Simulation summary

amorphous In-Ga oxide (In:Ga = 1:2), Ga atom (with a share of the trapped electrons; neighbours O at 1.90, 1.90 and 1.91 Å; nearest metal Ga at 2.39 Å; 2.25 Å from the defect) at an O vacancy holding one H (charge -1; as H on metal; the missing O was bonded to 3 Ga; nearest metals Ga at 1.9 Å, Ga at 2.2 Å, Ga at 2.5 Å, Ga at 2.5 Å and Ga at 2.9 Å) by HSE06 ΔSCF on r2SCAN geometries (remark: not checked against measurements; a learned potential made the glass; metals trap two of the electrons, and in HSE06 such forms are almost never as stable as charge +1; includes a lasting rearrangement of the glass; without the cell's charged background, about 0.2 eV higher per unit of positive charge) → Ga 2p BE shift vs. mean Ga BE of the defect-free film -0.68 eV
4H-carborundum in P63mc, Ga_Si-Cl_C, 4H polytype, charge +2, on the C site with 4 Si at 1.89 Å and the Si site with 4 C at 1.89 to 1.90 Å, atom: Ga with 3 C at 1.93 Å and 1 Cl at 2.37 Å, part of the defect by HSE06 ΔSCF on r2SCAN geometries (remark: such values missed their lab check, which had only other elements) → Ga 2p core-level shift with respect to Ga_Si in the -1 charge state 2.07 eV
GaAs (gallium monoarsenide), point defect W_Ga, charge -1, atom: Ga with 4 As at 2.45 to 2.46 Å, 4.0 Å from the defect by r2SCAN ΔSCF (remark: such values missed their lab check, which had only other elements; one k-point can split like atoms by about 0.3 eV) → Ga 2p binding energy shift with respect to the pristine bulk -0.44 eV, initial-state contribution to the Ga 2p core-level shift relative to the perfect crystal -0.32 eV, core-hole screening component of the gallium 2p XPS chemical shift vs. the defect-free crystal -0.12 eV
a-Ga-Zn-O (cation ratio Ga:Zn = 2:1), Ga atom (with a share of the trapped electrons; neighbours O at 1.88, 1.91 and 2.04 Å; nearest metal Zn at 2.37 Å; 5.64 Å from the defect) at interstitial H (charge -1; as a hydroxyl; nearest metals Ga at 2.4 Å, Ga at 2.4 Å, Ga at 2.6 Å, Ga at 2.9 Å and Ga at 3.0 Å) by LAK ΔSCF on r2SCAN geometries (remark: not checked against measurements; a learned potential made the glass; metals trap two of the electrons; includes a lasting rearrangement of the glass; without the cell's charged background, about 0.2 eV higher per unit of positive charge) → Ga 2p BE shift vs. mean Ga BE of the defect-free film -0.65 eV